cubic AlP by HSE06 (as a correction to r²SCAN forces) -> length of lattice vector a 5.470 angstrom; vs expt.: a = 5.451 Å (cubic)
free pair of neutral carbon and selenium atoms, lowest electronic state found, classical scattering by the repulsive part of the potential, by centre-of-mass energy by scalar-relativistic ωB97M-V (remark: not checked against measurements) -> diffusion cross-section Q⁽¹⁾ at E = 100 eV 2.36 Å², diffusion cross-section Q⁽¹⁾ at E = 300 eV 1.31 Å², diffusion cross-section Q⁽¹⁾ at E = 1000 eV 0.594 Å², diffusion cross-section Q⁽¹⁾ at E = 3000 eV 0.250 Å²
hydroxylated monoclinic HfO2(-111) with terminal and bridging OH densities of 2.3 and 2.3 nm⁻² respectively, band of the bend of NH bonded to C and Hf (mixed with the bend of CH bonded to two C; C-C stretch of CH bonded to two C; the higher in wavenumber of 2 such; one mode per cell) at the reacting site after the step OH* + aniline → NHPh* + H2O, 1.3 nm² cell by rev-vdW-DF2 (remark: not checked against measurements; the product may have lower forms) -> IR band intensity per simulation cell (electric field along the surface normal) 21 km/mol
Ta(NH)Br3_ad + H_ad → Ta(NH)Br2_ad + HBr_ad on TaN(10-11) (ε phase, N-terminated) by RPBE//rev-vdW-DF2 (remark: the path may rise further; only an estimate, as no saddle converged) -> barrier height from the separately adsorbed reactants 4.03 eV
Al/Ir-terminated IrAl(110) with adsorbed AlHF2 by rev-vdW-DF2 (remark: a bond is so stretched that an adsorbate may be little more than its pieces) -> ΔZPE of adsorption 0.04 eV, sum of net atomic Bader charges over the adsorbate 0.29 e, ΔWF on adsorption, 1.02 nm² per adsorbate 0.48 eV, highest harmonic wavenumber of the adsorbate 1954 cm^-1
amorphous In-Ga-Zn-O (In:Ga:Zn = 2:1:2), In atom (bonded to 6 O at 2.05 to 2.31 Å), defect-free, quenched sample 1 by DFT (r2SCAN) (remark: such values missed their lab check, which had only other elements; a learned potential made the glass) -> indium-115 quadrupolar coupling C_Q 176 MHz, η (EFG) 0.63
amorphous In-Ga-Zn-O (In:Ga:Zn = 5:1:6), Zn atom (bonded to 3 O; to 4 O without the defect; 3.45 Å from the defect) at an O vacancy holding one H (charge +1; as H on metal; the missing O was bonded to 1 In, 1 Ga and 2 Zn; nearest metals Zn at 1.9 Å, In at 2.0 Å, Ga at 2.9 Å, Zn at 3.5 Å and Zn at 3.6 Å) by DFT (r2SCAN) (remark: such values missed their lab check; a learned potential made the glass; includes a lasting rearrangement of the glass) -> ⁶⁷Zn NMR quadrupolar coupling parameter C_Q 51.8 MHz, η (EFG) 0.59
splitting of adsorbed SiH2Cl into adsorbed SiHCl and one hydrogen adatom on the silicon-terminated (210) face of TiSi (axis lengths b < c < a) by harmonic transition-state theory on RPBE//rev-vdW-DF2 -> log10 k_fwd (s⁻¹) at 200 °C 10.3, log10 k_fwd (s⁻¹) at 300 °C 10.9, log10 k_fwd (s⁻¹) at 400 °C 11.2, base-10 logarithm of the per-site reverse rate constant in s⁻¹ at 300 °C and unit coverages 11.7
gaseous BiCl3⁻, doublet, anion of: bismuth trichloride by ωB97X-D3(BJ) -> ZPE correction 0.057 eV
gaseous ZrCp(NMe2)3⁺, doublet, cation of: (cyclopentadienyl)tris(dimethylamido)zirconium by ωB97X-D3(BJ) -> minimum bond angle θ(N–Zr–N) 103 °, largest ∠N–Zr–N 111 °
amorphous In-Ga-Zn oxide (In:Ga:Zn = 2:3:1), Ga atom (bonded to 4 O at 1.83 to 1.85 Å), defect-free, quenched sample 1 by r²SCAN with semicore states (remark: such values missed their lab check; a learned potential made the glass) -> ⁷¹Ga quadrupole coupling constant (C_Q) 14.2 MHz
gaseous (2,4-dimethylpentadienyl)(ethylcyclopentadienyl)ruthenium (Ru(EtCp)(dmpd)), C atom (bonded to 3 H and C; C-C 1.52 Å), isolated molecule by HSE06 ΔSCF on r²SCAN+rVV10 geometries (remark: its lab check passed, but lacked some of these elements) -> EB(C 1s) (E_vac = 0, calibrated to one experimental line) 290.23 eV, C 1s binding energy shift relative to C bonded to 4 H in gas-phase CH4 -0.61 eV
HfAl2O5 (amorphous), reaction Al-O + NH3 → Al-NH2 + H-O of one molecule with one Al-O bond, at one 1.85 Å bond picked as typical, with the attacked Al bonded to 5 O, and the leaving O to 3 Al at angles of 100° and 131° to the bond by PBE0-D3(BJ) on r²SCAN+rVV10 geometries (remark: barely checked against measurements; a learned potential made the glass; other bonds change too; probably about 0.2 eV too low, to judge by coupled cluster on molecules; the search is unsure in glasses with a metal; includes the molecule's move from another atom, where it may react more easily) -> energy barrier relative to the most stable pre-reaction complex at the bond 1.75 eV
amorphous Al2O3 with 7.2 OH per 100 Å² of surface, ethanethiol adsorbed, 1.11 nm² cell, gas at 10 Pa by transition-state theory on optB88-vdW//r²SCAN+rVV10 (remark: not checked against measurements; one patch of a glass that a learned potential made; the slab has a lower form) -> common logarithm of the fraction of sites occupied by the intact molecule at equilibrium at 250 °C, disregarding reactions -5.0
Ag_6 cluster on the clean GaAs(110) surface, lowest form found, unreacted with the surface by DFT (PBEsol) (remark: the same calculation in r2SCAN+rVV10 missed its lab check; a larger cell may hold a lower, longer shape; the flat form isn't level) -> energy released per atom when isolated adatoms aggregate into the cluster (positive if exothermic) 0.54 eV, energy to remove one atom from the cluster as an isolated adatom 0.87 eV, energy per atom relative to the bulk metal 0.66 eV, cluster binding energy per atom with respect to atoms in vacuum (> 0 if bound) 2.43 eV, binding energy relative to separate adsorbed clusters of 4 and 2 atoms (positive if bound) 0.29 eV, binding energy relative to separate adsorbed clusters of 3 and 3 atoms (positive if bound) 0.49 eV
bare Cu(111), reaction [C5H4N]* + Hf(NMe2)4 → NMe2* + [C5H4N]Hf(NMe2)3* (Hf(NMe2)4 = tetrakis(dimethylamido)hafnium) at a full inhibitor layer of pyridine (bound by pyridine → C5H4N* + ½ H2; 4.7 per nm²), 1.48 nm² cell, gas at 10 Pa by transition-state theory on rev-vdW-DF2//r²SCAN+rVV10 (remark: not checked against measurements; a surface atom is drawn up, over an unknown barrier; from a constrained structure, not a true saddle; with estimated vibrations) -> log10 of the first-order rate constant for reaction of the adsorbed species, in s⁻¹, at 250 °C -17.0
oxygen vacancy in amorphous In–Ga–Zn–O (In:Ga:Zn = 1:2:1), mean over 6 sites with 2 Ga + 1 Zn around the O site, Fermi level at the conduction band minimum, against ½O2 by hybrid DFT (HSE06) (remark: a learned potential made the glass; not checked against measurements) -> formation energy of the defect in the +2 charge state 4.12 eV
rutile-type TiO2(110) slab with 7.8 HF per nm² adsorbed on its originally bare surface, removal of one surface atom as H2O(g), 1.15 nm² cell by RPBE//r²SCAN+rVV10 (remark: not checked against measurements; a rebuilt layer, which a real surface needn't reach; an upper bound; sensitive to the slab's thickness) -> energy cost of removal at the easiest site found, with any ligands abstracted from the surface 0.26 eV
polar Pca2_1 HfO2(001) slab between the (110) faces of two tantalum electrodes shorted together, 8 cation planes thick, bcc Ta strained to fit the film, abrupt single-domain model, polarization counted from cubic fluorite by LDA on r²SCAN+rVV10 geometries (remark: the same calculation in r2SCAN+rVV10 missed its lab check; includes any change in the interface's bonding) -> electron barrier with polarization pointing away from the electrode minus that with it pointing toward the electrode -0.45 eV
a-Si2N2O with mixed termination (1.7 NH2 + 3.4 OH + 3.4 NH per nm²), reaction N-H* + RuO4 → N-RuO3(OH)*, 1.18 nm² cell, gas at 10 Pa by transition-state theory on HSE06-D3(BJ)//r²SCAN+rVV10 (remark: r2SCAN+rVV10 missed its lab check on sticking probabilities; an electron probably moves on adsorption; its edge-sharing tetrahedra may be unusually reactive; one patch of a glass that a learned potential made; the product can fall back, so it assumes a further step that takes 1 s; the slab has a lower form; with estimated vibrations) -> log10 of the site-normalized net reaction rate in s⁻¹ at 150 °C, with competing channels neglected -18.3, log10 of the site-normalized net reaction rate in s⁻¹ at 250 °C, with competing channels neglected -17.4, log10 of the site-normalized net reaction rate in s⁻¹ at 350 °C, with competing channels neglected -16.7, log10 of the site-normalized net reaction rate in s⁻¹ at 450 °C, with competing channels neglected -16.2
yttrium-doped Hf0.5Zr0.5O2, monoclinic P21/c polymorph, 6.25% cation-site substitution, 1.56% of O sites vacant as compensation, clamped to the polar phase's (111) plane at +3% biaxial strain, in its own lowest orientation, one quasi-random Hf15Zr15Y2O63 cell by DFT (r2SCAN) (remark: not checked against measurements) -> average low-frequency dielectric constant at constant strain 19.9, out-of-plane static permittivity at fixed strain, long axis about 55° and twofold axis about 55° from the film normal, with the normal inside the obtuse monoclinic angle 19.8, mean electronic dielectric constant 4.72, lowest principal static dielectric constant at constant strain 16.5, median principal value of the static relative permittivity tensor, constant strain 20.6, highest principal component of the static clamped-strain permittivity 22.4
amorphous In-Ga-Zn-O (In:Ga:Zn = 2:2:1), Ga atom (bonded to 5 O at 1.89 to 1.97 Å), defect-free, quenched sample 2 by HSE06 on r²SCAN geometries (remark: such values missed their lab check; a learned potential made the glass) -> ⁷¹Ga quadrupole coupling constant (C_Q) -15.2 MHz
Ru(0001)-(1×1)-H with H in all fcc hollows, N atom (bonded to 2 C) of intact adsorbed 1,2,4-triazole, coverage 0.99 per nm² by r²SCAN ΔSCF on r²SCAN+rVV10 geometries (remark: its lab check passed, but had no case like this; a charge-transfer final state, so the main line may lie higher) -> N 1s binding energy (referenced to the Fermi level, calibrated to one measured line) 399.08 eV
alpha-Ga2O3 in R-3c, interstitial Li, charge +1, no free-carrier scattering, 1e20 defects/cm³, averaged over directions by HSE06 (partly with r²SCAN force constants) + T-matrix and Boltzmann transport (remark: the same calculation in r2SCAN missed its lab check on dopants that give free carriers; the defect's scattering is probably a little low) -> lattice contribution to thermal conductivity at 300 K including boundary scattering with Lb = 20 nm 5.36 W/mK, lattice contribution to thermal conductivity at 300 K including boundary scattering with Lb = 100 nm 8.07 W/mK, lattice contribution to thermal conductivity at 300 K including boundary scattering with Lb = 1000 nm 11.7 W/mK
F_O in amorphous In-Zn oxide (In:Zn = 1:5), at an O site originally bonded to Zn at 2.02 Å, Zn at 2.04 Å, Zn at 2.05 Å, In at 2.30 Å by HSE06 (relaxed in HSE06) (remark: a learned potential made the glass; not checked against measurements; one site in one model; the ion has left its site, so it's more like an interstitial near a neutral vacancy) -> E_CBM - E(1+/1-) -0.69 eV
the gas-phase dissociative electron attachment e⁻ + H2NCH2CH2NH2 → NH2CH2CH2 + NH2⁻, parent molecule: ethylenediamine by B2GP-PLYP-D3(BJ)//ωB97X-D3(BJ) (remark: not checked against measurements) -> thermochemical reaction threshold ΔE(0 K) 2.91 eV
zinc-blende InP in F-43m, As on P's site, neutral, 1e20 defects/cm³ by PBEsol (partly with r²SCAN force constants) + T-matrix and Boltzmann transport (remark: the same calculation in r2SCAN missed its lab check) -> relative lowering of the 300 K lattice thermal conductivity 33 %, 1/κ_defective − 1/κ_pristine at 300 K 9.5 m K/kW
low-density non-crystalline InGaZnO4 (mass density 4.75 g/cm³), In atom (neighbours O at 2.09, 2.09, 2.14, 2.19 and 2.27 Å; nearest metal Zn at 2.90 Å; 4.08 Å from the defect) at an O vacancy holding one H (charge 0; as H on metal; the missing O was bonded to 2 In and 1 Ga; nearest metals Ga at 1.7 Å, In at 1.9 Å, Ga at 3.3 Å, In at 3.4 Å and Zn at 3.7 Å) by HSE06 on r²SCAN geometries (remark: not checked against measurements; a learned potential made the glass; this method's Ga and In couplings were 30 to 70% too small in two measured radicals; the isotropic part lacks core polarization; this form is never the stable one in HSE06) -> ¹¹⁵In isotropic hyperfine coupling constant 228 MHz, principal ¹¹⁵In hyperfine coupling constant of least magnitude 221 MHz, ¹¹⁵In A-tensor principal value (middle by absolute value) 222 MHz, A_max(¹¹⁵In) (hyperfine principal value of largest magnitude) 241 MHz
amorphous In-Ga-Zn-O (In:Ga:Zn = 3:1:1), Zn atom (neighbours O at 1.88, 1.95 and 1.97 Å; H at 1.68 Å; nearest metal Zn at 2.88 Å; 1.68 Å from the defect) at an O vacancy holding one H (charge -1; as H on metal; the missing O was bonded to 3 In; nearest metals In at 1.8 Å, In at 2.0 Å, In at 2.5 Å, Zn at 2.6 Å and In at 3.6 Å) by HSE06 on r²SCAN geometries (remark: such values missed their lab check; a learned potential made the glass; metals trap two of the electrons, and in HSE06 such forms are almost never as stable as charge +1) -> ⁶⁷Zn NMR quadrupolar coupling parameter C_Q 17.5 MHz, η (EFG) 0.41
H3PO4-aided aqueous reaction of water with the SiGe model cluster GeH2(SiH3)-SiH3 that breaks the Ge–Si bond, 3 further explicit waters, etchant at 1 mol/L, direct path with no adduct by ωB97M-V/SMD//B3LYP-D4 (remark: this method missed its lab check; ωB97M-V's barriers for Ge and SiGe are far above those from measured etch rates) -> largest free energy barrier at 25 °C measured from the reactants or any preceding minimum 207.1 kJ/mol, log10 of the Eyring rate constant per bond (s⁻¹) at 25 °C and 1 M etchant -23.5, log10 of the dilute-limit bimolecular TST rate constant per bond in M⁻¹ s⁻¹ at 25 °C -23.5
Cu3Al in Pmmn, Cu on Al's site paired with one Al vacancy, with the a axis shorter than b by DFT (r2SCAN) (remark: this method missed its lab check on diffusion in compounds; its lowest form is Cu vacancy plus 2 × Cu on Al's site) -> migration barrier along the b axis relative to the lowest metastable state on the path 0.85 eV, ETS for migration along [010], with the unreconstructed defect as the energy zero 0.80 eV
substitutional Cl on the Ti site 4.2 Å below the Si-terminated C49-TiSi2(021) surface, axes a < c < b, Cl relaxes off the site by BEEF-vdW on rescaled rev-vdW-DF2 geometries (remark: the same calculation in rev-vdW-DF2 missed its lab check on pure metals; the real surface would probably be partly covered by its own adatoms; reference state: a host atom moved far off its site) -> E_segr from a like site at 4.5 Å depth to this site (negative if exothermic) 0.80 eV